DFT results

[DFT-PBEsol] SrPdH2 in R-3m: effective mass of electrons = 0.23 m₀